Computed values

| compound | symmetry | functional | result |
|---|---|---|---|
| rhombohedral Na2RuCl6 | R-3 | r2SCAN+rVV10 | magnetic moment per atom 0.22 μ_B/atom |
| orthorhombic CaF2 (calcium difluoride) | Pnnm | DFT-r2SCAN | energy difference ΔE with respect to the fluorite structure 82.95 meV per atom |